Computed values

As1 Sn1, (100) film, about 8 Å thick, with In for the outermost Sn by HSE (remark: doubtful) -> electron work function 4.49 eV
Pt3 Rh1 Ru4 (110) (P4mm), 9.5 Å film by GGA-PBEsol -> electron work function 5.28 eV
B2 Ti2 W1 (100) (P4/mbm), 12.0 Å film by r²SCAN -> electron work function 3.88 eV
Ta3 Te4 (0001) (P6_3/m), 5.3 Å film by GGA-PBEsol -> electron work function 4.46 eV
CoPtCu2 (I-4m2), (100) surface, 7.4 Å film by SCAN+rVV10 -> electron work function 4.90 eV
Al2 Ca1 Rh2 (100) (P4/nmm), 4.3 Å film by DFT-LDA -> electron work function 2.82 eV
Al1 Mg1 Ni2 (110) (Fm-3m), 6.2 Å film by GGA-PBEsol -> electron work function 4.42 eV
Ba2 Bi2 Sn1 (010) (Immm), 11.1 Å film by r2SCAN+D3(BJ) -> electron work function 3.63 eV
Al1 As2 B3 P2 (11-20) (P3m1), 5.1 Å film by GGA-PBEsol -> electron work function 5.32 eV
Co1 Ni2 Zn1 (10-10) (R-3m), 5.8 Å film by HSE -> electron work function 4.16 eV
Ti3 W2 Zn1, (110) film, about 9 Å thick, with Hf for the outermost Ti by GGA-PBEsol -> electron work function 4.50 eV
Cl4 Cs2 I2 Nb1 (100) (I4/mmm), 3.9 Å film by optB88-vdW (remark: doubtful) -> electron work function 4.27 eV
Ag6 Au5 Sn1 (001) (Immm), 18.4 Å film by r2SCAN+SOC -> electron work function 4.53 eV
Ag8 In1 (100) (I4/mmm), 8.7 Å film by vdW-DF2 -> electron work function 4.31 eV
MoFe4 (I4/mmm), (001) surface, 14.5 Å film by GGA-PBEsol -> electron work function 3.94 eV
Ir1 Sr2 Zn1 (11-20) (R3m), 19.5 Å film by HSE -> electron work function 2.83 eV
Co3 Mo2 Si4 (010) (Imm2), 5.8 Å film by SOGGA -> electron work function 4.49 eV
Cr1 Ir5 (110) (Amm2), 5.7 Å film by GGA-PBEsol (remark: doubtful) -> electron work function 5.10 eV
Ba4AgGe (C2/c), (001) surface, 6.2 Å film by GGA-PBEsol -> electron work function 2.35 eV
In1 Sc1 Zr1, (100) film, about 8 Å thick by TASK -> electron work function 2.44 eV
As2 P1 Pd8 (100) (C2/m), 13.5 Å film by GGA-PBEsol -> electron work function 4.77 eV
W4Mo2C3 (Cm), (010) surface, 13.5 Å film by r²SCAN -> electron work function 4.55 eV
Ge6 Ta2 Ti1, (001) film, about 14 Å thick ({0001} on the underlying hexagonal axes), with Nb for the outermost Ta by HSE -> electron work function 4.16 eV
Sc1 Y2 Zn1 (110) (P4mm), 9.7 Å film by WC -> electron work function 2.38 eV
Nb3WMo2 (Cmmm), (100) surface, 6.8 Å film by GGA-PBEsol (remark: doubtful: the cells may differ in a second way, such as a distortion that only some of them made, so their differences needn't come from the stated change) -> electron work function 4.70 eV
Al3 Nb2 Zn1 (10-10) (P6_3/mmc), 4.4 Å film by r²SCAN -> electron work function 4.36 eV
Hg1 Mg1 Tl1 Y1 (110) (F-43m), 15.3 Å film by r²SCAN -> electron work function 3.85 eV
Au1 Cu1 Ge2 La1 (100) (I-4m2), 8.5 Å film by TM -> electron work function 3.92 eV
Mo11 V1, (001) film, about 13 Å thick ({110} on the underlying cubic axes) by r²SCAN -> electron work function 4.59 eV
Au1 Zr8 (101) (I4/mmm), 11.6 Å film by GGA-PBEsol -> electron work function 3.57 eV
Al3 Ga2 Zn2 (100) (C2/m), 22.8 Å film by GGA-PBEsol -> electron work function 4.27 eV
As1 La1 N1 Ru1 (100) (P4/nmm), 6.1 Å film by HSEsol -> electron work function 3.38 eV